Calculated properties

## BN, interstitial palladium diffusion, zinc-blende, neutral charge state
RPA+ on HSE06's orbitals results
remark: HSE06's own value at that k-point differs by 0.30 eV from that with the cell's usual sampling, so the defect's levels disperse or its state differs; this method missed its lab check
barrier to long-range migration in 3D: 2.25 eV